Simulation summary

At the mBEEF level, HfZr2TiN2 (#38) shows a R(589 nm) of 47.57 %, a refractive index at 589 nm of 3.181, an extinction coefficient κ (λ = 589 nm) of 2.605, a refractive index at 193 nm of 1.999 and an extinction coefficient κ (λ = 193 nm) of 1.958.

According to DFT (PBEsol), PdAg2Zn2 (#166) has a R(589 nm) of 75.23 %, a refractive index at 589 nm of 1.172, an extinction coefficient κ (λ = 589 nm) of 3.768, a refractive index at 193 nm of 1.312 and an extinction coefficient κ (λ = 193 nm) of 1.498.

According to DFT (r2SCAN), Nb4AlGa (#65) has a R(589 nm) of 53.53 %, a refractive index at 589 nm of 3.752, an extinction coefficient κ (λ = 589 nm) of 3.117, a refractive index at 193 nm of 1.482 and an extinction coefficient κ (λ = 193 nm) of 2.568.

At the rMS-RPBEl level, PdTe2 (Pa-3) (at 4 GPa) shows a R(589 nm) of 62.24 %, a refractive index at 589 nm of 2.829, an extinction coefficient κ (λ = 589 nm) of 3.913, a refractive index at 193 nm of 1.538 and an extinction coefficient κ (λ = 193 nm) of 1.903.

According to MS1, Ti2TaVN2 (#99) has a R(589 nm) of 54.82 %, a refractive index at 589 nm of 2.807, an extinction coefficient κ (λ = 589 nm) of 3.218, a refractive index at 193 nm of 1.628 and an extinction coefficient κ (λ = 193 nm) of 2.297.

At the DFT (PBEsol) level, Mg3Lu4Ga (#123) shows a R(589 nm) of 58.32 %, a refractive index at 589 nm of 2.358, an extinction coefficient κ (λ = 589 nm) of 3.370, a refractive index at 193 nm of 1.081 and an extinction coefficient κ (λ = 193 nm) of 2.119.

At the DFT (PBEsol) level, VBAsO (#129) shows a R(589 nm) of 43.25 %, a refractive index at 589 nm of 3.143, an extinction coefficient κ (λ = 589 nm) of 2.234, a refractive index at 193 nm of 1.455 and an extinction coefficient κ (λ = 193 nm) of 1.994.

At the DFT (r2SCAN) level, Ba2CuFeO3S (#129) shows a R(589 nm) of 20.35 %, a refractive index at 589 nm of 2.635, an extinction coefficient κ (λ = 589 nm) of 0.140, a refractive index at 193 nm of 2.034 and an extinction coefficient κ (λ = 193 nm) of 0.905.